Computed values

Task: estimate the vdW-DF2 result for NH₂ adsorbed on the clean Ni(100) surface (adsorbed as the whole molecule, 1.04 per square nanometre).
Answer: shortest N-Ni bond length between adsorbate and surface 1.96 Å